wurtzite aluminium nitride, Tc at the Al position, spin magnetic moments of 2 and 1 μB in charge states +2 and +1, respectively / DD-r²SCAN (remark: such barriers missed their lab check, and real ones can be far lower) / classical h⁺ capture barrier (CCD curve crossing, q_initial = +1) 1.09 eV / hole capture barrier from Marcus theory (initial charge state +1) 0.93 eV
reaction Mo(PhEt)2(g) → Mo(s) + 2 PhEt(g), PhEt: ethylbenzene / CCSD(T) with measured sublimation enthalpies / enthalpy change of the reaction at 298 K -1.45 eV
initially clean GaN(10-10) after adsorption of 8.1 H atoms per nm², reaction 1/2 H2(g) → H(surface), A = 0.99 nm² per surface cell / RPBE//r²SCAN+rVV10 (remark: not checked against measurements) / mean reaction energy between zero coverage and this coverage -0.80 eV / incremental reaction energy, averaged from 6.1 per nm² up to this coverage -0.82 eV
(110) surface of germanium with one F atop every top-layer Ge atom, etch step (*Ge)GeF3 + Br(g) → *Ge• + GeBrF3(g) (Br• breaking the last Ge-Ge back bond; once the site has reacted with 2 F2), A = 1.36 nm² per surface cell / HSE06-D3(BJ)//r²SCAN+rVV10 with a ωB97M-V cluster correction (remark: r2SCAN+rVV10 missed its lab check on barriers; semilocal DFT tends to lower or remove radicals' barriers; without the halogen atom's spin-orbit coupling) / ETS relative to the separated reactants 0.25 eV